Simulation summary

## BiSbS2O6F2 (Pm, No. 6)
HSE06 results
remark: doubtful: the cell and its end members may not have kept one structure
ΔE_mix vs. P21/m BiSO3F and P21/m SbSO3F: 5.866 meV per atom